- a-InGaZnO4 (low density, 4.75 g/cc), Ga atom (bonded to 4 O; 3.56 Å from the defect) at interstitial H (charge +1; as a hydroxyl; nearest metals In at 2.6 Å, In at 2.6 Å, In at 3.0 Å, Ga at 3.0 Å and Zn at 3.3 Å): LAK on r2SCAN geometries (remark: such values missed their lab check; a learned potential made the glass; the sign means little, as η is near 1) nuclear quadrupole coupling constant C_Q of ⁷¹Ga 15.2 MHz